(001) Pd2AuCu2 surface (#12), slab thickness = 4.3 Å | DFT-r2SCAN | average nearest-neighbor distance 2.552 Å | slab thickness between the outermost nuclei 3.267 Å | shortest nearest-neighbor distance 2.523 Å